formula & space group & method & result \\
\hline
TiIrSi & P$\bar{6}$2m & DFT (r2SCAN) & Ti 3d electron count per atom (filled states) 2.9; Ti 3d-band center vs. E$_{F}$ (occupied states) -2.33 eV; Ir 5d electron count per atom (filled states) 8.0; Ir 5d-band center vs. E$_{F}$ (occupied states) -3.89 eV; Si 3p electron count per atom (filled states) 3.1; Si 3p-band center vs. E$_{F}$ (occupied states) -4.34 eV \\
Zr$_{2}$IrGa & P2$_{1}$/m & DFT (r2SCAN) & interband part of Im ε(ω) at a photon energy of 3 eV 15; interband part of Im ε(ω) at a photon energy of 5 eV 11 \\
MgIn2HfO6 & R3 & r2SCAN shifted to the HSE06 gap & threshold energy for direct absorption of 1 per micrometer 4.27 eV; calculated optical absorption onset relative to E$_{g}$ 0.09 eV; threshold energy for direct absorption of 10 per micrometer 5.04 eV; direct absorption coefficient at 589 nm 0.00 per μm; photovoltaic efficiency limit of a 0.5 μm film from direct optical transitions 0.0 % \\
SrGa$_{2}$Si$_{2}$ & I4/mmm & DFT (r2SCAN) & real part ε$_{1}$ of the complex permittivity for 633 nm light 3.4; imaginary part of the relative permittivity at 633 nm 20 \\